First-principles data

r2SCAN meta-GGA predicts that NH4ZrSnF7 (Pmna) has an average atomic basin volume of nitrogen from Bader analysis of 15.7 Å^3, an average atomic basin volume of hydrogen from Bader analysis of 2.5 Å^3, an average atomic basin volume of zirconium from Bader analysis of 9.3 Å^3, an average atomic basin volume of tin from Bader analysis of 24.0 Å^3 and an average atomic basin volume of fluorine from Bader analysis of 14.2 Å^3.
r2SCAN meta-GGA gives the hafnium zirconium bismuth phosphide HfZrBiP (P6_3mc) an average atomic basin volume of hafnium from Bader analysis of 14.8 Å^3, an average atomic basin volume of zirconium from Bader analysis of 15.1 Å^3, an average atomic basin volume of bismuth from Bader analysis of 32.7 Å^3 and an average atomic basin volume of phosphorus from Bader analysis of 23.9 Å^3.
r2SCAN meta-GGA gives the tantalum ruthenium phosphide TaRu2P (Cmcm) an average atomic basin volume of tantalum from Bader analysis of 13.2 Å^3, an average atomic basin volume of ruthenium from Bader analysis of 15.2 Å^3 and an average atomic basin volume of phosphorus from Bader analysis of 12.7 Å^3.
r2SCAN meta-GGA predicts that CrRh5Ga4 intermetallic (Pmmm) has an average atomic basin volume of chromium from Bader analysis of 10.7 Å^3, an average atomic basin volume of rhodium from Bader analysis of 16.5 Å^3 and an average atomic basin volume of gallium from Bader analysis of 10.7 Å^3.